{"compound": "Pt2Co4NiIr3Al10", "space_group": "Cm, no. 8", "method": "MACE-MPA-0 (machine-learned potential)", "remark": "doubtful: the cell and its end members may not have kept one structure", "E_mix (ref. PtCo2Ni2Al5 and PtCo2Ir2Al5, both R3m) [meV per atom]": 5.407}
{"compound": "PtCo2NiIrAl5", "space_group": "Cm, no. 8", "method": "MACE-MPA-0 (machine-learned potential)", "remark": "doubtful", "E_mix (ref. PtCo2Ni2Al5 and PtCo2Ir2Al5, both R3m) [meV per atom]": -0.333}